r2SCAN predicts that Ni3AgCoCuSn2 (Pm) (remark: doubtful) has a volume of 13.9 Å3/atom.